When Sn$_6$H$_{14}$O$_5$ in C2, no. 5 (under 3 GPa) is calculated with HISS, the calculated E$_g$ (direct) is 2.587 eV and the m$_h$* (harmonic average over directions) is 1.229 m_0.

When Sr$_2$ZrSnO$_6$ in Pmm2, no. 25 is calculated with r²SCAN (remark: doubtful), the average electron effective mass is 0.33 m_0.